Calculated properties

AlCoPtNi (space group Pmmm), +2% uniaxial strain along [001], other dimensions held by GGA-PBEsol → density of states within about 0.2 eV of the Fermi energy 1.036 states/eV per atom, mean Fermi speed 2.242 10⁵ m/s, spin polarization near E$_F$ -68.13 %, maximum atom-resolved spin moment 1.320 Bohr magnetons, strain-induced change in total energy 3.734 meV per atom, axial stress under uniaxial loading (tensile positive) 4.942 GPa
NiAs-type nickel selenide, under 3 GPa pressure by r2SCAN meta-GGA → density of states within about 0.2 eV of the Fermi energy 0.566 states/eV per atom, mean Fermi speed 4.488 10⁵ m/s
ReWO$_6$, isolated sheet by r2SCAN+rVV10 (remark: doubtful) → density of states within about 0.2 eV of the Fermi energy 0.194 states/eV per atom
TiSiP$_2$I$_2$ (space group Pm), under 0.5 GPa pressure by rev-vdW-DF2 → density of states within about 0.2 eV of the Fermi energy 0.319 states/eV per atom